Calculated properties

With r2SCAN meta-GGA, we obtain for Fe₃GaN in Cmcm a net magnetic moment of 0.5 μB/atom.